First-principles data

Mn5FeSn2 [No. 38], (010)-plane biaxial strain: -1.2%
functional: LDA
density of states within about 0.2 eV of the Fermi energy: 1.038 states/eV per atom
spin polarisation of the electronic states near the Fermi level: 2.45 %
largest atomic spin magnetic moment: 1.984 μB